Within HSE06 ΔSCF on r²SCAN+rVV10 geometries, a surface O atom (bonded to 2 Zr, and to Zr of the adsorbate; 0.4 Å below the adsorbate-free surface's top heavy atom) beside the adsorbed product of the step (O)2Zr(C5H5)(NMe2)* + H2O → (O)2Zr(C5H5)(OH)* + HNMe2 (earlier: ZrCp(NMe2)3 binds at O-H and loses NMe2 as HNMe2, then the grafted group loses NMe2 as HNMe2 to another O-H) on hydroxylated m-ZrO$_2$($\bar{1}$11) slab with 4.5 bridge-bonded OH per nm² of surface (at a coverage of 0.75/nm²) (remark: its lab check passed, but had no case like this; the product may have lower forms) is found to have a core-level O 1s binding energy (from the vacuum level of the adsorbate-free surface, calibrated to one measured line) of 534.32 eV and a core-level O 1s binding-energy shift (relative to the substrate's own line) of -0.31 eV.